PET-OMAD-S (machine-learned potential) predicts that ordered Sr0.5Ca0.5BiBS4 (Cm) (remark: doubtful: it relaxed to a cell whose proportions differ from the given one's by over 8%) has an atomic volume of 22.3 Å³/atom.
optPBE-vdW gives ordered Zr1.5Ti0.5VC3 (P3m1) an atomic volume of 11.3 Å³/atom.
LDA predicts that RbScGeBr6 (P312) has an atomic volume of 32.8 Å³/atom.
PBEsol gives ordered ZnSe0.5S0.5 (P-4m2) an atomic volume of 20.8 Å³/atom.
PBEsol gives Mg2In (Pmmn) an atomic volume of 22.5 Å³/atom.
HSE06 predicts that PbSi7C2Ge6 (Imm2) has an atomic volume of 18.8 Å³/atom.
HSE06 predicts that ZrMoN (P4/nmm) has an atomic volume of 13.3 Å³/atom.
vdW-DF3-opt2 gives Ba2SrCd2 (P-3m1) an atomic volume of 40.6 Å³/atom.
MACE-MPA-0 (machine-learned potential) gives MgSn2Bi2 (Cmc21) an atomic volume of 29.1 Å³/atom.
r2SCAN+D3(BJ) predicts that ordered Hf0.2Zr0.8S0.6Se1.4 (P3m1) (+2% uniaxial strain along [11-20]) has an atomic volume of 24.9 Å³/atom.
GFN1-xTB (tight binding) gives B2NP (I-42d) (-2% uniaxial strain along [100]) an atomic volume of 8.6 Å³/atom.
PBEsol gives Fr2HfF6 (P-3m1) an atomic volume of 20.4 Å³/atom.
optB88-vdW predicts that Ti2HfCN2 (I4/mmm) has an atomic volume of 10.6 Å³/atom.
LDA gives ordered Hf0.75Zr0.25O2 (P-4m2) (-1.5% biaxial strain in the (100) plane) an atomic volume of 10.5 Å³/atom.
r2SCAN gives BeZnSi2Sb4 (I-4) an atomic volume of 26.0 Å³/atom.
MACE-MPA-0 (machine-learned potential) gives Eu2FeH6 (Fm-3m) (-0.5% biaxial strain in the (001) plane) an atomic volume of 10.5 Å³/atom.